First-principles data

When vanadium ditelluride (P-3m1, no. 164) is calculated with r2SCAN+rVV10, the unit-cell parameter a is 3.710 angstrom and the length of lattice vector c is 6.543 angstrom. When it is measured, a = 3.689, c = 6.405 Å (CdI2 type). When the (110) Ni8P surface (I4/mmm, no. 139) (t_film = 10.3 Å) is calculated with HSE06 (remark: doubtful), the work function φ is 4.55 eV. We ran r2SCAN on AgCu3P4Sr2 (P-4m2, no. 115) and found that its electronic DOS in a window of about ±0.4 eV centered on the Fermi energy is 0.338 states/eV per atom. We ran SevenNet-0 (machine-learned potential) on Ta7NbPb (Imm2) and found that its average volume per atom is 18.7 Å³/atom.